DFT results

[r²SCAN+rVV10] α-cristobalite SiO2 cut along the (101) plane and hydroxylated to 4.9 Q³ Si–OH groups per nm², etch step (*O)3SiH + HF(g) + H2O(g) → (*O)3SiF + H2(g) + H2O(g) (HF replacing H, with H2O as the proton's relay), 1.63 nm² supercell: length of the new silicon–fluorine bond in the reaction product = 1.58 angstrom
[r²SCAN] Ga1 In1 O4 Zn1 [P2/m], indium-on-gallium antisite (In_Ga), no cation disorder, lowest-energy defect geometry at each charge (remark: not checked against measurements): defect relaxation volume for q = 0 = 8.8 Å³, slope of the defect formation energy versus biaxial strain in the (001) plane (tensile positive) for charge state 0 = -63 meV/%, ∂E_form/∂ε for [100] uniaxial loading with free lateral relaxation, tensile strain positive, charge 0 = -11 meV/%